Calculated properties

[optPBE-vdW] Ba2Au3InGa4 (P-4m2), neutral Au vacancy (5-fold site), 30-atom cell: electronic density of states near the Fermi level (within about 0.4 eV) = 0.526 states/eV per atom
[HSE] orthorhombic TiNb2WAl12 (Cmm2), neutral Nb vacancy (site 1 of 2), 48-atom supercell: electronic density of states near the Fermi level (within about 0.4 eV) = 0.178 states/eV per atom
[GGA-PBEsol] Ir4Co6AgRh (Fmm2): electronic density of states near the Fermi level (within about 0.4 eV) = 1.320 states/eV per atom, spin polarization near the Fermi level = -28.15 %, maximum site-projected spin moment = 1.688 μ_B, ΔH_mix relative to Ir2Co3Ag (Pmm2) and Ir2Co3Rh (Pmm2) = 17.93 meV atom⁻¹
[r²SCAN] FeCo3Si2 (C2/m) (remark: doubtful): electronic density of states near the Fermi level (within about 0.4 eV) = 0.347 states/eV per atom, spin polarization near the Fermi level = -27.88 %, maximum site-projected spin moment = 3.154 μ_B
[r²SCAN+SOC] Ta2Te3, I incorporated on the Te sublattice (site 1 of 3) in a sheet, 1/18 substitution: electronic density of states near the Fermi level (within about 0.4 eV) = 0.298 states/eV per atom
[r²SCAN] tetragonal Pt2AgGa (P4/mmm), neutral antisite Ag on the Ga sublattice, 32-atom supercell: electronic density of states near the Fermi level (within about 0.4 eV) = 0.253 states/eV per atom
[AM05] monoclinic MgMoSe4 (P2/c): electronic density of states near the Fermi level (within about 0.4 eV) = 0.469 states/eV per atom
[DFT-LDA] tetragonal Ti3ZnAl2 (P4/mmm): electronic density of states near the Fermi level (within about 0.4 eV) = 0.939 states/eV per atom
[BLYP] orthorhombic Pt2Al (Pnma): electronic density of states near the Fermi level (within about 0.4 eV) = 0.358 states/eV per atom
[r²SCAN] tetragonal TiPtAl5 (P4/mmm), Si incorporated on the Al sublattice (12-fold site), 1/20 substitution: electronic density of states near the Fermi level (within about 0.4 eV) = 0.456 states/eV per atom
[HSE] tetragonal TaSiTe (P4/nmm), neutral Si vacancy, 24-atom supercell: electronic density of states near the Fermi level (within about 0.4 eV) = 0.411 states/eV per atom
[r²SCAN] orthorhombic La4Pt3Zn (Pmm2): electronic density of states near the Fermi level (within about 0.4 eV) = 0.776 states/eV per atom